When SeS in P1 (+1.5% biaxial strain in the (010) plane) is calculated with rVV10 (remark: doubtful: it relaxed to a cell whose proportions differ from the given one's by over 8%), the E$_{strain}$ is 1.937 meV atom⁻¹ and the mean in-plane stress (negative in compression) is 0.826 GPa.
We ran LDA on Na$_3$TeF in Pm-3m, cubic (-2.4% biaxial strain parallel to (001), zero out-of-plane strain) and found that its E$_{strain}$ is 6.756 meV atom⁻¹ and its mean in-plane stress (negative in compression) is -2.529 GPa.
When Na$_3$In$_2$GaO$_6$ in P-31m, trigonal (uniaxially strained by +2% along [0001], zero transverse strain) is calculated with r2SCAN+rVV10+SOC, the E$_{strain}$ is 3.297 meV atom⁻¹ and the uniaxial stress (+ tensile, − compressive) is 4.393 GPa.
We ran PBEsol on BaSr$_5$SSe$_3$Te$_2$ in Cm, monoclinic (uniaxially strained by -2.4% along [100], zero transverse strain) and found that its E$_{strain}$ is 5.747 meV atom⁻¹ and its uniaxial stress (+ tensile, − compressive) is -2.505 GPa.
We ran HSE12s on MgLaCu$_2$ in Fm-3m, cubic (biaxially strained by +3.6% in the (111) plane) (remark: doubtful) and found that its E$_{strain}$ is 8.190 meV atom⁻¹.
When Al$_3$P$_2$Sb in I-4m2, tetragonal (biaxially strained by +1% in the (001) plane) is calculated with PBEsol, the E$_{strain}$ is 1.497 meV atom⁻¹ and the mean in-plane stress (negative in compression) is 1.040 GPa.
We ran r2SCAN+D3(BJ) on InSiTe$_3$ in P-31m, trigonal (-2.4% [1-100] uniaxial strain) and found that its E$_{strain}$ is 4.357 meV atom⁻¹ and its uniaxial stress (+ tensile, − compressive) is -1.910 GPa.
We ran LDA on Pb$_2$Ge$_2$STe$_3$ in R3m, rhombohedral (biaxially strained by +1.2% in the (0001) plane) and found that its E$_{strain}$ is 2.011 meV atom⁻¹ and its mean in-plane stress (negative in compression) is 0.975 GPa.
When ordered Ga$_{0.5}$Al$_{0.5}$As in P3m1, trigonal (biaxially strained by +1.5% in the (0001) plane) is calculated with PBEsol, the E$_{strain}$ is 4.886 meV atom⁻¹ and the mean in-plane stress (negative in compression) is 2.316 GPa.
We ran AM05 on InSnF$_5$ in Immm, orthorhombic (biaxially strained by -0.75% in the (001) plane) and found that its E$_{strain}$ is 0.727 meV atom⁻¹ and its mean in-plane stress (negative in compression) is -0.769 GPa.
When NbMo$_4$Si in Amm2, orthorhombic (+1% [001] uniaxial strain) is calculated with PET-OMat-S (machine-learned potential), the E$_{strain}$ is 0.752 meV atom⁻¹ and the uniaxial stress (+ tensile, − compressive) is 1.475 GPa.
When Sr$_2$Sc$_3$InO$_8$ in Cm, monoclinic (+2.25% biaxial strain parallel to (100), zero out-of-plane strain) is calculated with SevenNet-0 (machine-learned potential), the E$_{strain}$ is 11.98 meV atom⁻¹ and the mean in-plane stress (negative in compression) is 6.197 GPa.
We ran AM05 on ordered Sn$_{0.5}$Ge$_{0.5}$O$_2$ in Cmmm, orthorhombic (biaxially strained by +1.5% in the (001) plane) and found that its E$_{strain}$ is 4.310 meV atom⁻¹ and its mean in-plane stress (negative in compression) is 3.987 GPa.
When wurtzite cadmium telluride in P6$_3$mc, hexagonal (uniaxially strained by +1% along [0001], zero transverse strain) is calculated with r²SCAN, the E$_{strain}$ is 0.757 meV atom⁻¹ and the uniaxial stress (+ tensile, − compressive) is 0.683 GPa.
We ran HSE06 on Sc6CuAuIn4 in I4/mmm (-3% biaxial strain in the (001) plane) (remark: doubtful) and found that its E$_{strain}$ is 10.25 meV atom⁻¹.
We ran N12 on B1 cadmium sulfide (+1% [110] uniaxial strain) and found that its E$_{strain}$ is 0.429 meV atom⁻¹ and its uniaxial stress (+ tensile, − compressive) is 0.897 GPa.